{"formula": "WGa4", "sg": "Im-3m, no. 229", "case": "neutral antisite tungsten on the gallium sublattice, 25-atom cell", "xc": "HSE", "remark": "doubtful: the moment doesn't fit the electron count, so bands are partly filled on this k-mesh", "computed gap between filled and empty levels [eV]": 0.000, "net spin moment of the cell [μB]": 3.25, "largest spin moment on one atom [μB]": 1.877}
{"formula": "Hf3TiO8", "sg": "Pm", "case": "La substituting for Hf (site 3 of 3), 1 in 12", "xc": "GGA-PBEsol", "remark": "doubtful: two programs disagree under PBEsol", "substitution energy [eV]": 3.3}
{"formula": "TiMo3", "case": "(010) thin film, about 9 Å thick ({110} on the underlying cubic axes), with Ta for the outermost Ti", "xc": "r²SCAN", "density of states within about 0.2 eV of the Fermi level [states/eV per atom]": 0.728}
{"formula": "TiTa2Te4", "sg": "C2/m, no. 12", "xc": "PET-OMat-S (machine-learned potential)", "lowest optical phonon at the zone centre (negative if imaginary) [cm⁻¹]": 66.68}
{"formula": "Zr2Ni4ZnAl", "sg": "P-3m1", "case": "(10-10) surface, 14.1 Å film", "xc": "HSE", "remark": "doubtful: it includes the strain energy of another functional's geometry", "surface energy [J/m²]": 2.3}
{"formula": "Hf3Zr3P2As2", "sg": "Cm, no. 8", "xc": "PET-OMat-S (machine-learned potential)", "remark": "doubtful: it relaxed to a cell whose proportions differ from the given one's by over 8%", "shear modulus (Hill average) [GPa]": 43.39, "Young's modulus (Hill average) [GPa]": 116.7, "highest zone-centre vibration of the computed cell [cm⁻¹]": 336.3, "energy of mixing from Hf3PAs and Zr3PAs in the Cmcm structure [meV/atom]": 0.005, "Poisson's ratio (Hill average)": 0.344, "longitudinal speed of sound in a polycrystal [km/s]": 4.638}
{"formula": "Ta8PdPt", "sg": "P-1", "xc": "EAM (force field)", "shear modulus (Hill average) [GPa]": 60.21, "Young's modulus (Hill average) [GPa]": 162.8, "highest zone-centre vibration of the computed cell [cm⁻¹]": 169.3, "energy of mixing from Ta4Pt and Ta4Pd in the I4/m structure [meV/atom]": 0.347, "Poisson's ratio (Hill average)": 0.352, "longitudinal speed of sound in a polycrystal [km/s]": 4.026}
{"formula": "Co3Ni3Cu10", "sg": "Cmmm", "xc": "rMS-RPBEl", "remark": "doubtful: it includes the strain energy of another functional's geometry", "energy of mixing from Ni3Cu5 and Co3Cu5 in the Fmmm structure [meV/atom]": 0.727}
{"formula": "Ga2AlP3", "sg": "Cc", "case": "(010) surface, 11.6 Å film", "xc": "TASK", "electron affinity [eV]": 3.8}
{"formula": "Y3PSb2", "sg": "Fmmm", "xc": "HSE", "bulk modulus [GPa]": 70}
{"formula": "In2TeS", "case": "neutral Te vacancy in a sheet, 36-atom cell", "xc": "DFT-LDA", "computed widest gap near the Fermi level [eV]": 0.773, "computed gap between filled and empty levels [eV]": 0.773}
{"formula": "Zr3Sc5Pb8", "sg": "Cm", "xc": "SCAN", "remark": "doubtful: it includes the strain energy of another functional's geometry", "formation energy [eV per atom]": -0.4}
{"formula": "HfPdCuSi2", "sg": "I-4m2, no. 119", "case": "(100) surface, 7.5 Å film", "xc": "v2-sregTM", "density of states within about 0.2 eV of the Fermi level [states/eV per atom]": 0.395}
{"formula": "PbCd3Se2Te2", "sg": "Amm2, no. 38", "case": "(010) surface, 15.1 Å film", "xc": "r²SCAN", "surface energy [J/m²]": 0.2}
{"formula": "Y2RuNiGa4", "sg": "Amm2, no. 38", "xc": "vdW-DF-C09", "density of states within about 0.4 eV of the Fermi level [states/eV per atom]": 0.609}
{"formula": "PtPd5", "sg": "C2/m, no. 12", "case": "(100) surface, 9.0 Å film", "xc": "GGA-PBEsol", "work function [eV]": 5.5}
{"formula": "In3AlP3As", "sg": "Amm2, no. 38", "xc": "vdW-DF3-opt2", "computed band gap [eV]": 0.5}
{"formula": "C3Se2Cl4", "sg": "P2_1/m, no. 11", "case": "neutral antisite chlorine on the selenium sublattice, 36-atom cell", "xc": "rVV10", "net spin moment of the cell [μB]": 1, "largest spin moment on one atom [μB]": 0.169}
{"formula": "Pt2CuIn", "sg": "I4/mmm, no. 139", "case": "(100) surface, 8.1 Å film", "xc": "r²SCAN+SOC", "density of states within about 0.2 eV of the Fermi level [states/eV per atom]": 0.419}
{"formula": "LaY5C3Se3", "sg": "Cm, no. 8", "xc": "vdW-DF3-opt1", "formation energy [eV per atom]": -1.3}
{"formula": "ScPtIn2", "sg": "Cmcm, no. 63", "xc": "PET-MAD-S 1.6 (machine-learned potential)", "remark": "without LO-TO splitting", "highest zone-center phonon [cm⁻¹]": 183}
{"formula": "MgCr6P4", "sg": "P-6m2", "xc": "TASK", "density of states within about 0.4 eV of the Fermi level [states/eV per atom]": 0.640, "spin polarisation near the Fermi level [%]": 16.64, "largest spin moment on one atom [μB]": 2.295}
{"formula": "Ni3Cu", "sg": "P4/mmm, no. 123", "case": "(110) surface, 5.2 Å film", "xc": "r²SCAN", "density of states within about 0.2 eV of the Fermi level [states/eV per atom]": 1.147, "spin polarisation near the Fermi level [%]": -72.88, "largest spin moment on one atom [μB]": 0.862}
{"formula": "Hf3Zr2CN4", "sg": "R3m, no. 160", "xc": "DFT-LDA", "density of states within about 0.4 eV of the Fermi level [states/eV per atom]": 0.283}